formula  case  theory  remark  result
amorphous 2:3:1 indium-gallium-zinc oxide  In atom (bonded to 6 O at 2.08 to 2.30 Å), melt-quench model no. 5, without defects  r²SCAN with semicore states  such values missed their lab check, which had only other elements; a learned potential made the glass; the sign means little, as η is near 1  indium-115 quadrupolar coupling C_Q -269 MHz
amorphous In-Zn oxide (In:Zn = 1:2)  In atom (bonded to 4 O; 3.42 Å from the defect) at interstitial H (charge -1; as H on metal; nearest metals Zn at 1.6 Å, In at 2.2 Å, Zn at 2.4 Å, In at 3.1 Å and Zn at 3.1 Å)  LAK on r²SCAN geometries  such values missed their lab check, which had only other elements; a learned potential made the glass; usually not the lowest form at this charge  indium-115 quadrupolar coupling C_Q -173 MHz
a-In-Zn-O (cation ratio In:Zn = 2:1)  In atom (with a share of the trapped electrons; neighbours O at 2.14, 2.16, 2.21 and 2.62 Å; nearest metal Zn at 2.65 Å; 3.39 Å from the defect) at interstitial H (charge -1; as a hydroxyl; nearest metals Zn at 2.4 Å, Zn at 2.6 Å, In at 2.7 Å, In at 2.8 Å and In at 2.8 Å)  DFT (r2SCAN)  such values missed their lab check, which had only other elements; a learned potential made the glass; it may ionize in a larger cell; metals trap two of the electrons, and in HSE06 such forms are almost never as stable as charge +1  indium-115 quadrupolar coupling C_Q -320 MHz; EFG asymmetry parameter η 0.69
amorphous 3:2:1 indium-gallium-zinc oxide  In atom (bonded to 5 O at 2.03 to 2.29 Å), melt-quench model no. 6, without defects  r²SCAN with semicore states  such values missed their lab check, which had only other elements; a learned potential made the glass  indium-115 quadrupolar coupling C_Q 175 MHz